First-principles data

Crystal	Space group	Functional	Result
C6H16Cl4CoN2	C2/c, #15	r²SCAN+rVV10	a-axis electron effective mass 13 m0
NaNpSe2	R-3m	r²SCAN+rVV10	electron mass m* in the basal (ab) plane 0.34 m0; conduction-band effective mass along c 0.64 m0
Cs3YNp2Se6	C2/m, #12	r²SCAN+rVV10	electron mass parallel to the b-axis 0.34 m0; me* at 6° from the (100) plane normal 0.46 m0; me* at 6° from c 0.62 m0
NpSnCl6	R-3, #148	r²SCAN+rVV10	electron mass m* in the basal (ab) plane 5.3 m0; conduction-band effective mass along c 4.4 m0
C3H11Br3InNSi	P2_1/c, #14	r²SCAN+rVV10	electron mass parallel to the b-axis 0.68 m0; me* at 19° from c 0.85 m0; me* at 19° from the (100) plane normal 0.90 m0
SiP2O7	P-1, #2	r²SCAN	electron effective mass me* at 26° from a 0.51 m0; me* at 16° from [110] 0.53 m0; me* at 20° from [01−1] 0.54 m0
Fe2IrBr8	Cm	r²SCAN+U+rVV10	electron mass parallel to the b-axis 29 m0
SnP7	P2_1/c, #14	r²SCAN	electron effective mass me* at 8° from a 0.56 m0; electron mass parallel to the b-axis 0.66 m0; effective electron mass at 8° to the ab-plane normal 1.4 m0